Computed values

tantalum disilicide (TaSi2) (space group P6_222), point defect Co_{Ta} by RPBE (remark: it's magnetic in only some functionals) → local magnetic moment of the Co defect atom along the cell's 0.00 μB